{"compound": "Th2Al", "system": "slab cut parallel to the (101) plane, thickness ~9 Å, Ga replacing the outermost Al atoms", "method": "r2SCAN meta-GGA", "density of states within about 0.2 eV of the Fermi level [states/eV per atom]": 1.067}
{"compound": "Ta3NbO10", "space_group": "Pm", "method": "DFT (PBEsol)", "remark": "doubtful: it includes the strain energy of another functional's geometry", "energy of formation [eV/atom]": -2.79}
{"compound": "LaCu2Si2", "space_group": "I4/mmm, #139", "system": "As_Si, 1 out of 10", "method": "PET-OMat-S (machine-learned potential)", "substitution energy [eV]": -0.27}
{"compound": "brookite TiO2", "space_group": "Pbca, #61", "system": "(010) facet, t_film = 13.8 Å", "measured": "TiO2 (brookite, Pbca): mean surface energy 1 J/m² (calorimetry)", "method": "r2SCAN meta-GGA", "remark": "doubtful: it includes the strain energy of another functional's geometry", "surface energy [J/m2]": 1.21}
{"compound": "GaAlWO6", "space_group": "P-421m, #113", "method": "DFT (PBE)", "volume [Å³/atom]": 10.4}
{"compound": "Li2TaNbO6", "space_group": "R3", "system": "neutral Ta vacancy, 40-atom cell", "method": "DFT (PBE)", "net spin moment of the cell [μB]": 5, "largest spin moment on one atom [μB]": 1.000}
{"compound": "In3AlP2As2", "space_group": "Cm", "system": "(010) surface, 8.3 Å film", "method": "DFT (PBEsol)", "electron affinity [eV]": 4.03}
{"compound": "In2Ga4AlSb7", "space_group": "R3m", "method": "DFT (PBE)", "energy of formation [eV/atom]": -0.13}
{"compound": "rock salt ZrN", "space_group": "Fm-3m, #225", "system": "(001) facet, t_film = 9.2 Å", "method": "optB88-vdW", "remark": "doubtful: it includes the strain energy of another functional's geometry", "surface energy [J/m2]": 1.76}
{"compound": "NbSe2", "space_group": "P63/mmc", "method": "PET-OMAD-S (machine-learned potential)", "remark": "doubtful: it includes the strain energy of another functional's geometry", "energy of formation [eV/atom]": -0.89}
{"compound": "ordered Hf0.2Zr0.4Ti0.4N", "space_group": "R3m, #160", "system": "S_N (next to 3 Hf and 3 Ti), 20% S-doped", "method": "WC", "density of states within about 0.4 eV of the Fermi level [states/eV per atom]": 0.442}
{"compound": "Ba2SrTi3O9", "space_group": "P4mm", "system": "neutral O vacancy (site 6 of 6), 30-atom cell, from the pure elements", "method": "DFT-LDA", "defect formation energy [eV]": 5.49}